When Ag3Cu (space group P4/mmm) is calculated with PBEsol, the formation energy from the elements is 0.05 eV/atom.
When the V4Cr2Mn3(10-11) surface (space group P-3m1) (12.6 Å thick) is calculated with HSE06, the density of electronic states g(E) within roughly 0.2 eV on either side of the Fermi level is 0.400 states/eV per atom.
When MoWTe4 (space group Pmn21) is calculated with r²SCAN+SOC, the density of electronic states g(E) within roughly 0.4 eV on either side of the Fermi level is 0.255 states/eV per atom.
We ran HSE06+D3(BJ) on In3GaSe2S2 (space group Cm) and found that its calculated largest energy gap near the Fermi level is 1.907 eV and its calculated highest occupied to lowest unoccupied eigenvalue gap is 1.907 eV.
We ran BEEF-vdW on a neutral magnesium-site vacancy (site 2 of 3) in Mg5Au4Ge (space group P4/mmm) (periodic cell with 40 atoms) and found that its density of electronic states g(E) within roughly 0.4 eV on either side of the Fermi level is 0.279 states/eV per atom.
When copper replacing nickel in SrNi2Ge (space group P63/mmc) (1/16 substitution) is calculated with PBEsol, the density of electronic states g(E) within roughly 0.4 eV on either side of the Fermi level is 0.599 states/eV per atom.
When Ca4GeTe5 (space group I4/mmm) is calculated with r²SCAN, the real part of the complex refractive index at 193 nm is 1.693 and the extinction coefficient at 193 nm is 1.994.
We ran rSCAN on Cs2P3 (space group Fmmm) (remark: doubtful: it includes the strain energy of another functional's geometry) and found that its formation energy from the elements is -0.58 eV/atom.
When ZnPo (space group F-43m) is calculated with HSE06, the calculated min. direct gap is 0.415 eV.
We ran HSE06 on the CoAg(10-10) surface (space group P-3m1) (7.0 Å thick) (remark: doubtful: it includes the strain energy of another functional's geometry) and found that its γ_surf is 1.00 J m⁻².
We ran PBEsol on a neutral magnesium-site vacancy (site 3 of 3) in Mg5VO6 (space group C2/m) (pure-element reservoirs, 36-atom supercell) and found that its energy of formation is 1.29 eV.
We ran PBEsol on the α-TeVO4(001) surface (6.0 Å thick) and found that its net magnetization is 0.17 μB/atom.